revPBE+D3(BJ) gives SnGe (space group P-3m1) a density of states within about 0.2 eV of the Fermi energy of 0.219 states/eV per atom. DFT-PBE predicts that a (010)-oriented surface of Al2 Co1 Cu1 (space group Cmmm, #65) (9.8 Å slab) has a density of states within about 0.2 eV of the Fermi energy of 0.776 states/eV per atom. DFT-PBE gives a (001) film of Ta2NbGe6 (about 14 Å thick ({0001} on the underlying hexagonal axes)) a density of states within about 0.2 eV of the Fermi energy of 0.652 states/eV per atom. DFT-PBEsol predicts that a (100)-oriented surface of Mo1 Si4 W1 (space group Cmmm, #65) (9.0 Å slab) has a density of states within about 0.2 eV of the Fermi energy of 0.456 states/eV per atom. RPBE gives the (110) surface of B2 PdAl (space group Pm-3m) (6.5 Å film) a density of states within about 0.2 eV of the Fermi energy of 0.452 states/eV per atom. DFT-PBEsol gives a (11-20)-oriented surface of C1 Si3 (space group R3m, #160) (6.6 Å slab) a density of states within about 0.2 eV of the Fermi energy of 0.333 states/eV per atom. revPBE predicts that a (111)-oriented surface of L12 Ni3Pt (6.3 Å slab) has a density of states within about 0.2 eV of the Fermi energy of 1.790 states/eV per atom, a spin polarisation in the vicinity of the Fermi level of -76.24 % and a maximum local spin moment of 0.866 μ_B. DFT-PBE predicts that a (110)-oriented surface of L21 MnAu2Al (9.0 Å slab) has a density of states within about 0.2 eV of the Fermi energy of 0.463 states/eV per atom, a spin polarisation in the vicinity of the Fermi level of -27.95 % and a maximum local spin moment of 4.080 μ_B. DFT-PBEsol gives a (110)-oriented surface of Al2 Fe1 Ir1 (space group Fm-3m, #225) (6.2 Å slab) a density of states within about 0.2 eV of the Fermi energy of 1.115 states/eV per atom, a spin polarisation in the vicinity of the Fermi level of -67.01 % and a maximum local spin moment of 1.981 μ_B. r2SCAN+rVV10 gives a (010)-oriented surface of Ge1 Mo1 Si1 (space group Fdd2, #43) (6.6 Å slab) a density of states within about 0.2 eV of the Fermi energy of 0.527 states/eV per atom. DFT (LDA) gives ε-FeSi-type nickel monosilicide a density of states within about 0.2 eV of the Fermi energy of 0.319 states/eV per atom. revPBE gives a (10-10)-oriented surface of Mo1 N2 Ti1 (space group P-3m1, #164) (4.9 Å slab) a density of states within about 0.2 eV of the Fermi energy of 0.560 states/eV per atom. DFT-PBEsol gives a (100)-oriented surface of Ba1 Pb1 (space group Cmcm, #63) (7.9 Å slab) a density of states within about 0.2 eV of the Fermi energy of 0.938 states/eV per atom. WC gives a (111)-oriented surface of face-centered cubic tin (11.2 Å slab) a density of states within about 0.2 eV of the Fermi energy of 0.554 states/eV per atom. DFT-PBE gives a (001)-oriented surface of orthorhombic chromium monoboride (7.3 Å slab) (remark: doubtful) a density of states within about 0.2 eV of the Fermi energy of 1.017 states/eV per atom. DFT-r2SCAN gives a (11-20) film of CoPt (about 8 Å thick ({110} on the underlying cubic axes), with Ni for the outermost Co) a density of states within about 0.2 eV of the Fermi energy of 0.912 states/eV per atom, a spin polarisation in the vicinity of the Fermi level of -67.90 % and a maximum local spin moment of 2.110 μ_B. PW91 gives a (11-20)-oriented surface of strontium disilicide (SrSi2) (space group R-3m, #166) (7.8 Å slab) a density of states within about 0.2 eV of the Fermi energy of 0.489 states/eV per atom. DFT-PBE gives a (111) film of Co (about 8 Å thick, with Ni for the outermost Co) a density of states within about 0.2 eV of the Fermi energy of 1.396 states/eV per atom, a spin polarisation in the vicinity of the Fermi level of -76.96 % and a maximum local spin moment of 1.692 μ_B. revPBE gives a (100)-oriented surface of Al4 Cu1 Pt1 (space group I422, #97) (12.1 Å slab) a density of states within about 0.2 eV of the Fermi energy of 0.392 states/eV per atom. DFT-PBEsol gives a (110)-oriented surface of Ta1 W1 (space group Cmme, #67) (6.6 Å slab) a density of states within about 0.2 eV of the Fermi energy of 1.148 states/eV per atom. PBE+SOC predicts that a (111)-oriented surface of gold (Au) (7.0 Å slab) (remark: doubtful) has a density of states within about 0.2 eV of the Fermi energy of 0.338 states/eV per atom. DFT-PBEsol predicts that a (111)-oriented surface of niobium (Nb) (7.5 Å slab) has a density of states within about 0.2 eV of the Fermi energy of 1.054 states/eV per atom. PBE+D3(BJ) gives Hf1 S2 Se2 Ti1 (space group P2/m, #10) a density of states within about 0.2 eV of the Fermi energy of 0.150 states/eV per atom, a polycrystalline shear modulus in the Voigt-Reuss-Hill approximation of 28.47 GPa and a Young's modulus (Voigt–Reuss–Hill average) of 68.60 GPa. DFT-PBE predicts that a (010)-oriented surface of Hf1 Si2 Zr1 (space group Pmc21, #26) (15.9 Å slab) has a density of states within about 0.2 eV of the Fermi energy of 0.586 states/eV per atom. DFT-PBE predicts that AuIn4 (space group Ccce) has a density of states within about 0.2 eV of the Fermi energy of 0.398 states/eV per atom. DFT-PBE predicts that a (11-20)-oriented surface of Ag1 Al1 (space group R-3m, #166) (7.4 Å slab) has a density of states within about 0.2 eV of the Fermi energy of 0.344 states/eV per atom. DFT-PBEsol gives a (010)-oriented surface of Ti1 W1 (space group Cmmm, #65) (4.5 Å slab) a density of states within about 0.2 eV of the Fermi energy of 1.642 states/eV per atom. DFT-PBE gives a (001) surface slab of Ge1 Si1 Ti1 (ca. 9 Å thick, in the ordered crystal's own setting, outermost Ge sites occupied by Pd) a density of states within about 0.2 eV of the Fermi energy of 0.652 states/eV per atom. BLYP predicts that the (001) surface of δ′-Ti2N (space group I41/amd) (11.1 Å film) has a density of states within about 0.2 eV of the Fermi energy of 0.650 states/eV per atom. DFT-PBEsol gives a (100) surface slab of In1 N2 Sc1 (around 10 Å thick, {110} surface in the parent cubic setting, substitutional Al on the outermost Sc sites) a density of states within about 0.2 eV of the Fermi energy of 0.215 states/eV per atom. DFT-PBEsol gives Hf1 Sn1 (space group R-3m, #166) a density of states within about 0.2 eV of the Fermi energy of 0.729 states/eV per atom. DFT (LDA) gives a (110)-oriented surface of Ag1 In1 Ti2 (space group P4mm, #99) (9.3 Å slab) a density of states within about 0.2 eV of the Fermi energy of 1.222 states/eV per atom.